DFT results

* α-cristobalite SiO₂(101) with 2.4 -OSi(CH3)3 nm⁻² and 2.4 OH nm⁻², etch step (*O)Si(CH3)3 + HBr(g) → (*O)SiBr(CH3)2 + CH4(g) (HBr replacing CH3), 1.63 nm² cell: ωB97M-V//r²SCAN+rVV10 (remark: not checked against measurements) adsorption energy before reaction (negative if bound) -0.34 eV, reaction energy at infinite separation of both reactants and products -1.09 eV, most favorable ΔEr among the sites examined, with reactants and products both at infinite separation -1.20 eV, energy of reaction from the isolated reactants to the adsorbed products, without desorption -1.32 eV, product desorption energy 0.23 eV
* bare rutile TiO2(110), reaction HfCl4 → HfCl3* + Cl* (dissociative adsorption), 1.15 nm² cell: RPBE//r²SCAN+rVV10 (remark: not checked against measurements; sensitive to the slab's thickness) adsorption energy before reaction (negative if bound) 0.05 eV, reaction energy ΔE, separated reactants → product -0.22 eV, E_rxn at the most stable site found (product vs. separated reactants) -0.72 eV